Calculations on SbHF₂ in #123 with DFT-PBE yield an atomic volume of 20.2 Å3/atom.
Calculations on Ba2SnTiO6 in Amm2 (+1% uniaxial strain along [001]) with DFT-r2SCAN yield an atomic volume of 13.7 Å3/atom.
With MACE-MPA-0 (machine-learned potential), we obtain for BaSrTi₂O₆ (BST50) in #225 ((001) biaxial strain, ε = -0.75%) an atomic volume of 12.6 Å3/atom.
With SevenNet-0 (machine-learned potential), we obtain for LiAgO (lithium silver oxide) in #216 an atomic volume of 13.3 Å3/atom.